{"formula": "Ta4Nb5Pt2", "sg": "C2/m", "xc": "r2SCAN meta-GGA", "smallest niobium–niobium separation d_min [Å]": 2.78, "Nb–Pt nearest-neighbor distance [Å]": 2.78, "Ta–Nb nearest-neighbor distance [Å]": 2.79, "Ta–Pt nearest-neighbor distance [Å]": 2.86}
{"formula": "YPd₄Ga₂Al", "sg": "R3̄m, no. 166", "xc": "r2SCAN meta-GGA", "Pd–Al nearest-neighbor distance [Å]": 2.45, "Pd–Ga nearest-neighbor distance [Å]": 2.52, "Y–Pd nearest-neighbor distance [Å]": 3.02}
{"formula": "V4Mo3Ru", "sg": "Pmmm", "xc": "r2SCAN meta-GGA", "V–Mo nearest-neighbor distance [Å]": 2.61, "V–Ru nearest-neighbor distance [Å]": 2.62}
{"formula": "MnAuSb", "sg": "F4̄3m, no. 216", "xc": "r2SCAN meta-GGA", "Mn–Au nearest-neighbor distance [Å]": 2.74, "Mn–Sb nearest-neighbor distance [Å]": 2.74}
{"formula": "C₂H₄N₅NaO₆", "sg": "C2/c, no. 15", "xc": "r²SCAN+rVV10", "O–H nearest-neighbor distance [Å]": 0.97, "O–N nearest-neighbor distance [Å]": 1.22, "C–N nearest-neighbor distance [Å]": 1.33, "Na–O nearest-neighbor distance [Å]": 2.32}
{"formula": "C₁₀H₈N₂O₈", "sg": "P2₁/c, no. 14", "xc": "r²SCAN+rVV10", "H–O nearest-neighbor distance [Å]": 0.98, "C–H nearest-neighbor distance [Å]": 1.09, "C–O nearest-neighbor distance [Å]": 1.21, "O–N nearest-neighbor distance [Å]": 1.36, "smallest carbon–carbon separation d_min [Å]": 1.39}
{"formula": "Pr₂Zr₂O₅Se₂", "sg": "I4/mmm, no. 139", "xc": "r2SCAN meta-GGA", "Zr–O nearest-neighbor distance [Å]": 1.95, "Pr–O nearest-neighbor distance [Å]": 2.59, "Pr–Se nearest-neighbor distance [Å]": 3.03}
{"formula": "Ba₃Al", "sg": "Pnma, no. 62", "xc": "r2SCAN meta-GGA", "Ba–Al nearest-neighbor distance [Å]": 3.47}